Formula & System & Theory & Remark & Initial-state ΔBE(In 1s) vs. the In mean in the defect-free film [eV] & Initial-state In 1s core-level shift (CLS) from the same atom's binding energy in the pristine structure [eV] \\
\hline
In-Ga-O in the amorphous phase (In:Ga at. ratio 3:1) & In atom (bonded to 5 O; to 6 O without the defect; 3.80 Å from the defect) at interstitial H (charge -1; as a hydroxyl; nearest metals Ga at 2.3 Å, Ga at 2.4 Å, In at 2.8 Å, In at 3.0 Å and In at 3.1 Å) & r2SCAN meta-GGA & not checked against measurements; a learned potential made the glass; it may ionize in a larger cell; metals trap two of the electrons, and in HSE06 such forms are almost never as stable as charge +1; without the cell's charged background, about 0.2 eV higher per unit of positive charge; with the core hole its sign may differ & 0.59 & 0.04 \\
In-Zn-O in the amorphous phase (In:Zn at. ratio 1:2) & In atom (bonded to 5 O; to 6 O without the defect; 2.49 Å from the defect) at an O vacancy (charge +2; the missing O was bonded to 2 In and 2 Zn; nearest metals Zn at 2.2 Å, In at 2.5 Å, Zn at 2.6 Å, In at 2.6 Å and Zn at 3.3 Å) & r2SCAN meta-GGA & not checked against measurements; a learned potential made the glass; without the cell's charged background, about 0.2 eV higher per unit of positive charge; with the core hole its sign may differ & 0.26 & 0.29 \\
In-Ga-O in the amorphous phase (In:Ga at. ratio 2:1) & In atom (bonded to 7 O; 3.62 Å from the defect) at interstitial H (charge -1; as H on metal; nearest metals In at 2.0 Å, In at 2.0 Å, Ga at 3.0 Å, Ga at 3.2 Å and In at 3.5 Å) & r2SCAN meta-GGA & not checked against measurements; a learned potential made the glass; usually not the lowest form at this charge; includes a lasting rearrangement of the glass; without the cell's charged background, about 0.2 eV higher per unit of positive charge; with the core hole its sign may differ & -0.33 & 0.00 \\
In-Ga-O in the amorphous phase (In:Ga at. ratio 1:2) & In atom (bonded to 5 O; 3.16 Å from the defect) at interstitial H (charge -1; as H on metal; nearest metals Ga at 1.6 Å, Ga at 1.8 Å, Ga at 2.9 Å, Ga at 3.1 Å and In at 3.2 Å) & r2SCAN meta-GGA & not checked against measurements; a learned potential made the glass; usually not the lowest form at this charge; includes a lasting rearrangement of the glass; without the cell's charged background, about 0.2 eV higher per unit of positive charge; with the core hole its sign may differ & 0.43 & -0.03 \\